[PBEsol on HSE06 geometries] wurtzite GaN (P63mc), Ca on Ga's site next to Si on Ga's site, charge +1, spin 1/2, about C1 symmetry: net spin on all the Ca atoms = 0.03 electrons, net spin on all the Ga atoms = 0.00 electrons, net spin on all the N atoms = 0.97 electrons, net spin on all the Si atoms = 0.00 electrons